Simulation summary

cubic Gd3ZnO (Pm-3m, No. 221)
functional: r2SCAN
total magnetic moment per atom: 0.00 Bohr magnetons per atom

cubic Mg24Ni7PdO32 (Pm-3m, No. 221)
functional: r2SCAN+U
total magnetic moment per atom: 0.00 Bohr magnetons per atom

ScMgNi (Cmcm)
functional: r2SCAN
total magnetic moment per atom: 0.00 Bohr magnetons per atom

tetragonal CaLa2Bi2 (P4/mbm, No. 127)
functional: r2SCAN+rVV10
total magnetic moment per atom: 0.00 Bohr magnetons per atom

Cu8TiSn3S12 (P1)
functional: HSE06
total magnetic moment per atom: 0.00 Bohr magnetons per atom

spinel MgRh2O4
functional: r2SCAN+rVV10
total magnetic moment per atom: 0.00 Bohr magnetons per atom

rhombohedral LaCr8Ti7F48 (R-3, No. 148)
functional: r2SCAN+U
remark: the magnetic order is undecided
total magnetic moment per atom: 0.48 Bohr magnetons per atom

cubic CaPb7 (Fm-3m, No. 225)
functional: r2SCAN
total magnetic moment per atom: 0.00 Bohr magnetons per atom

rhombohedral Ba24GeNb15O64 (R3m, No. 160)
functional: r2SCAN
remark: the magnetic order is undecided
total magnetic moment per atom: 0.01 Bohr magnetons per atom

monoclinic Tm2GaGe (P21/m, No. 11)
functional: r2SCAN
remark: 4f moments left out
total magnetic moment per atom: 0.00 Bohr magnetons per atom

rhombohedral SrZr(BO3)2 (R-3, No. 148)
functional: r2SCAN
total magnetic moment per atom: 0.00 Bohr magnetons per atom

monoclinic SmMoO4Br (C2/m, No. 12)
functional: r2SCAN+rVV10
remark: 4f moments left out
total magnetic moment per atom: 0.00 Bohr magnetons per atom

monoclinic CaLaFeMoO6 (Pc, No. 7)
functional: r2SCANh
total magnetic moment per atom: 0.30 Bohr magnetons per atom

cubic Au2S (Pn-3m, No. 224)
functional: r2SCAN
total magnetic moment per atom: 0.00 Bohr magnetons per atom

monoclinic Bi5PS6 (C2/m, No. 12)
functional: r2SCAN
total magnetic moment per atom: 0.00 Bohr magnetons per atom

BaNb2O6 (Pmma)
functional: r2SCANh
total magnetic moment per atom: 0.00 Bohr magnetons per atom

Sc6Al2N (Fm-3m)
functional: r2SCAN
remark: the magnetic order is undecided
total magnetic moment per atom: 0.09 Bohr magnetons per atom

orthorhombic ordered GaAl2O5 (Pnnm, No. 58)
functional: r2SCAN+rVV10
total magnetic moment per atom: 0.00 Bohr magnetons per atom

rhombohedral PdSnF6 (R-3, No. 148)
functional: r2SCAN+rVV10
total magnetic moment per atom: 0.00 Bohr magnetons per atom

tetragonal ErZnAsO (P4/nmm, No. 129)
functional: r2SCAN
remark: 4f moments left out
total magnetic moment per atom: 0.00 Bohr magnetons per atom

Sr4IrZn3 (Pmm2)
functional: PBEsol
total magnetic moment per atom: 0.00 Bohr magnetons per atom

orthorhombic Ca2GeS4 (Pnma, No. 62)
functional: r2SCAN
total magnetic moment per atom: 0.00 Bohr magnetons per atom

monoclinic Be8PbSi8Sb15 (C2, No. 5)
functional: PBEsol
total magnetic moment per atom: 0.00 Bohr magnetons per atom

tetragonal AgCuCdSiSe4 (I-4, No. 82)
functional: r2SCAN+rVV10
total magnetic moment per atom: 0.00 Bohr magnetons per atom